Simulation summary

## isolated TiO₂(112) slab of 6 cation layers cleaved from bulk anatase (I41/amd), 2 H₂O(ads) per side per cell, cell area 29 Å²
one-shot HSE06 on r²SCAN+rVV10 orbitals and geometries results
remark: not checked against measurements; these methods wrongly put other TiO2 phases below rutile
energy relative to the bulk rutile (P42/mnm) phase and free H2O at 0 K: -154.9 meV per cation
energy of the crystal that it was cut from relative to the bulk rutile (P42/mnm) phase: -90.5 meV per cation